First-principles data

NiPt3 [Pmmm]
functional: r2SCAN meta-GGA
interband part of Im ε(ω) at a photon energy of 0.5 eV: 93
interband part of Im ε(ω) at a photon energy of 0.75 eV: 60
interband part of Im ε(ω) at a photon energy of 1 eV: 46
interband part of Im ε(ω) at a photon energy of 1.25 eV: 40
interband part of Im ε(ω) at a photon energy of 1.5 eV: 32
interband part of Im ε(ω) at a photon energy of 2 eV: 25

BaMg3Al [P21/m]
functional: r2SCAN meta-GGA
color coordinate L*: 85
CIE a*: 0.00
CIELAB yellow-blue coordinate b*: -2
C*: 2

DyPtSb [F-43m]
functional: r2SCAN shifted to the HSE06 gap
absorption coefficient at 589 nm from direct transitions: 24 per μm
maximum theoretical PV efficiency for a 0.5-micrometer-thick absorber (direct absorption only): 24.1 %

Sc2NbC2 [C2/c]
functional: r2SCAN meta-GGA
interband part of Im ε(ω) at a photon energy of 0.5 eV: 34
interband part of Im ε(ω) at a photon energy of 0.75 eV: 34
interband part of Im ε(ω) at a photon energy of 1 eV: 25
interband part of Im ε(ω) at a photon energy of 1.25 eV: 17
interband part of Im ε(ω) at a photon energy of 1.5 eV: 13
interband part of Im ε(ω) at a photon energy of 2 eV: 9.8

NbPd14Zn [P4/mmm]
functional: r2SCAN meta-GGA
density of electronic states at εF: 0.86 per eV per atom

K2Mn(PO4)2 [P-3]
functional: r2SCAN+U
spin splitting between the valence band edges: 0.03 eV
width of the fully spin-polarized energy window above the CBM: 0.82 eV

Ca3Au8In [R3m]
functional: r2SCAN meta-GGA
real part of the dielectric constant at a wavelength of 633 nm: -9.4
ε″(633 nm): 10

Na2PdS2 [Immm]
functional: r2SCAN meta-GGA
energy spacing of the two uppermost valence bands: 0.43 eV